At the HSE06 level, B on Al's site next to C on N's site in wurtzite AlN (space group P63mc) (charge +2, spin 1/2, about Cs symmetry, nucleus: N with 4 Al at 1.86 to 1.93 Å, 3.32 Å from the atom with the most spin, mean of 2 alike) (remark: the sign means little, as η is near 1) shows an e²Qq/h (¹⁴N) of 0.47 MHz and an EFG asymmetry parameter η of 0.95.